{"formula": "monoclinic BAl2AsSb2", "sg": "Cm", "xc": "MACE-MPA-0 (machine-learned potential)", "θ_D^el [K]": 289.0}
{"formula": "cubic perovskite sodium antimonate", "xc": "MACE-MPA-0 (machine-learned potential)", "θ_D^el [K]": 626.2}
{"formula": "trigonal Rb3BrI2", "sg": "P-3m1", "xc": "PBE", "θ_D^el [K]": 114.0}
{"formula": "monoclinic Be3MgO4", "sg": "Pm", "xc": "LDA", "θ_D^el [K]": 908.7}